With LDA, we obtain for CdCsClI2 (Pmmm, #47) (under biaxial strain of +1% in the (010) plane) an electron effective mass of 0.24 m_e. With PBEsol, we obtain for ordered Cs0.5Li0.5TaO3 (Fm-3m, #225) a shear modulus (Hill average) of 121.6 GPa and a Young's modulus (Hill average) of 303.5 GPa. Calculations on MoTi2TaCN3 (P3m1, #156) (cell parameters taken from TaMoW2CN3) with PBEsol yield a magnetic moment of 0.15 μB/atom. With r2SCAN, we obtain for LaBi3O8 (Cm) (+4.5% biaxial strain in the (100) plane, other dimensions held) a mean distance to the nearest neighbour of 2.145 Å, a shortest distance from La to its first shell of neighbours of 2.376 Å and a longest distance from La to its first shell of neighbours of 2.781 Å. Calculations on HfTa2W2Cr (C2/m) with PBEsol yield a volume of 16.8 Å³/atom. With PBE, we obtain for ordered In0.5Ga0.5N (Cm, #8) ([100] axis strained uniaxially by +3%) an energy relative to the unstrained cell of 7.076 meV/atom and a uniaxial stress, positive in tension of 5.547 GPa. Calculations on silicon carbide (P3m1, #156) with PBEsol yield a density of states within about 0.2 eV of the Fermi level of 0.225 states/eV per atom. With PBE, we obtain for Sn2NiCu5 (Amm2, #38) (P = 2.5 GPa) a computed band gap of 0.00 eV. With PBE, we obtain for MgZn5O6 (Cm) (+0.8% biaxial strain in the (001) plane) a longest distance from Zn to its first shell of neighbours of 2.021 Å and a strain normal to the (001) plane of -0.764 %. With PET-OMat-S (machine-learned potential), we obtain for tin carbide (P6_3mc, #186) (shear strain of +4.5% between the [1-100] and [11-20] directions) an energy relative to the unstrained cell of 9.212 meV/atom and a shear stress of 3.978 GPa. With PBEsol, we obtain for Ag2MgGeTe4 (I-4, #82) (under biaxial strain of -1.6% in the (001) plane) an energy relative to the unstrained cell of 2.160 meV/atom and a mean in-plane stress, positive in tension of -0.689 GPa. With r2SCAN, we obtain for Co2PdSi6 (P-3m1, #164) a volume of 13.5 Å³/atom. With HSE06@PBE, we obtain for ordered Sn0.5Ge1.5SiN4 (Pm, #6) (shear strain of +1.5% between the [001] and [010] directions) a computed smallest direct gap of 3.475 eV. With PBEsol, we obtain for alpha-lithium aluminate (R-3m, #166) ([0001] axis strained uniaxially by +0.5%) a computed smallest direct gap of 6.456 eV. Calculations on NiAs-type barium oxide ([1-100] axis strained uniaxially by -2.4%) with LDA (remark: doubtful) yield a hole mass (harmonic mean over directions) of 0.905 m_e. Calculations on ordered Mg0.5Zn0.5O (Cmmm, #65) with PBE+D3 yield a lowest optical phonon at the zone centre (negative if imaginary) of 23.50 cm⁻¹. With PBEsol, we obtain for thiospinel Co2ZnS4 an electron effective mass of 0.62 m_e. With TPSS, we obtain for In3NPAs (Cm) a volume of 23.1 Å³/atom. With GFN1-xTB (tight binding), we obtain for anatase titanium dioxide (+1.6% (100) biaxial strain, out-of-plane dimension fixed) (remark: doubtful) a hole mass (harmonic mean over directions) of 1.198 m_e. In experiments on unstrained TiO2 (anatase, I41/amd), the hole mass is 0.8 m_e (298 K). With rSCAN, we obtain for NbTi3O8 (P2/m) (-1% biaxial strain in the (010) plane) (remark: doubtful) a density of states within about 0.4 eV of the Fermi level of 0.333 states/eV per atom. With PBEsol, we obtain for HgSnPb2Te4 (P4/mmm, #123) a formation energy of -0.25 eV/atom. Calculations on FeMnO2 (I4_1/amd, #141) with PW91 yield a magnetic moment of 2.14 μB/atom. Calculations on defect chalcopyrite cadmium thiogallate (I-4, #82) with r2SCAN yield a formation energy of -0.87 eV/atom. With PBEsol, we obtain for InNi2Sb (Pmn2_1, #31) ([001] axis strained uniaxially by -3%) a volume of 15.9 Å³/atom. With PBE+U, we obtain for CoPb2Ge2O7 (P-42_1m, #113) a magnetic moment of 0.00 μB/atom. Calculations on ordered Mg0.75Zn0.25O (R-3m, #166) ([0001] axis strained uniaxially by +1%) with PBE (remark: doubtful) yield a uniaxial stress, positive in tension of 3.253 GPa. With HSE06, we obtain for Al2PCl (P3m1, #156) a computed band gap of 1.21 eV. With LDA, we obtain for anti-K2NiF4-type Ca4P2O (+2.25% (110) biaxial strain, out-of-plane dimension fixed) a static dielectric constant of 36.8. Calculations on Al2TiRu (Fm-3m, #225) with MACE-MPA-0 (machine-learned potential) yield a lowest optical phonon at the zone centre (negative if imaginary) of 112.6 cm⁻¹. With PBE, we obtain for V3Sc3N8 (P-6, #174) a computed smallest direct gap of 1.122 eV. With PBE, we obtain for rhombohedral bismuth ferrite (P = 7.5 GPa) a magnetic moment of 0.00 μB/atom. When BiFeO3 (perovskite) is measured, the saturation moment per atom is 0.01 μB (in a saturating field, 5 K, weak ferromagnetism of canted antiferromagnet, epitaxial film, SQUID magnetometry). Calculations on Hf2Ti3N5 (I4/mmm) (+2.25% uniaxial strain along [100]) with r2SCAN yield a density of states within about 0.2 eV of the Fermi level of 0.370 states/eV per atom.